## Zr2MnIr2NiAl2 [P-4m2]
PBEsol results
E_form: -0.7 eV/atom

## Hf2SnSSe5 [Cm]
rev-vdW-DF2 results
E_form: -1.0 eV/atom